First-principles data

| Crystal | Case | Method | Remark | Shortest interfacial Zn-Ti bond, adsorbate Zn to substrate Ti [Å] | Shortest interfacial C-Ti bond, adsorbate C to substrate Ti [Å] | Shortest interfacial Zn-Si bond, adsorbate Zn to substrate Si [Å] | Shortest interfacial H-Ti bond, adsorbate H to substrate Ti [Å] | Maximum change in Zn–C bond length upon adsorption [Å] | Maximum change in C–H bond length upon adsorption [Å] |
|---|---|---|---|---|---|---|---|---|---|
| ZnEt2 adsorbed on bare C54-TiSi2(001) | coverage 0.64 per nm², intact | r2SCAN+rVV10 | the thin slab distorts; the surface is metastable, as it has a lower form | 2.76 | 2.57 | 2.42 | 2.10 | 0.109 | 0.022 |